α-V2O5 (Pmmn), +2.25% shear strain between [010] and [001]
functional: HSE06 hybrid DFT
remark: doubtful: it relaxed to a cell whose proportions differ from the given one's by over 8%
calculated band gap: 3.65 eV
experiment: unstrained V2O5 (Pmmn): band gap = 2.23 eV

Rb<sub>3</sub>NaAu<sub>2</sub>Sb<sub>2</sub> (No. 6)
functional: DFT (PBEsol)
remark: without LO-TO splitting
highest zone-center phonon frequency: 183 cm⁻¹

Mg3Pd4Ga2 (P-3m1), +2.4% biaxial strain in the (0001) plane
functional: r2SCAN meta-GGA
density of states within about 0.2 eV of the Fermi level: 0.345 states/eV per atom
mean in-plane stress, positive in tension: 4.968 GPa

In<sub>5</sub>GaNAs<sub>5</sub> (No. 8)
functional: PET-OMat-S (machine-learned potential)
bulk modulus: 53 GPa

Hf<sub>2</sub>Si<sub>2</sub>CGe<sub>3</sub> (No. 35)
functional: HSE06 hybrid DFT
calculated band gap: 0.00 eV

AgSc<sub>2</sub>AsSe<sub>2</sub> (No. 119)
functional: HSE06 hybrid DFT
volume: 28.0 Å³ per atom

Pb<sub>4</sub>CdS<sub>4</sub>Te (No. 87), +1% [100] uniaxial strain
functional: DFT (PBEsol)
volume: 26.2 Å³ per atom

monoclinic ZrO2 (P21/c), -4.5% uniaxial strain along [001], other dimensions held
functional: rigid-ion Morse (force field)
energy relative to the unstrained cell: 20.45 meV/atom
uniaxial stress, positive in tension: -13.15 GPa